Computed values

| formula | space group | functional | remark | transverse sound velocity v_t of the polycrystalline aggregate [km/s] | Debye temperature (elastic) [K] |
|---|---|---|---|---|---|
| Al7P2As2Sb3 | I-4m2 | PBEsol | - | 3.092 | 352.3 |
| AgAl2LiSe2Te2 | C2, No. 5 | PET-OMat-S (machine-learned potential) | - | 1.937 | 214.3 |
| Cs2KAc3Te6 | C2/m | PET-MAD-S 1.6 (machine-learned potential) | - | 1.619 | 151.4 |
| BaF6Te | C2/m, No. 12 | HSE06 | doubtful | 2.086 | 237.0 |
| GaGeNaSSe3 | P1, No. 1 | PET-OMAD-S (machine-learned potential) | - | 1.665 | 185.3 |
| BrCl5LuRb3 | P1, No. 1 | PBEsol | - | 1.249 | 128.3 |
| Be2CdS3SeTe2Zn3 | P1, No. 1 | PET-MAD-S 1.6+D3(BJ) (machine-learned potential) | - | 2.585 | 309.3 |
| Ag3PdAuSn | P1 | PET-OMat-S (machine-learned potential) | - | 1.410 | 180.7 |
| Ag2CaCu2Si4Sr | C222, No. 21 | PET-OMAD-S (machine-learned potential) | - | 2.986 | 379.1 |
| Cd2Cs2Po2S | C2/m, No. 12 | PBEsol | - | 1.179 | 116.3 |
| BaBi2Ca3Sn2 | Fmmm, No. 69 | PBEsol | - | 1.699 | 180.8 |
| MgCdO2 | R3m | PBEsol | - | 2.368 | 330.9 |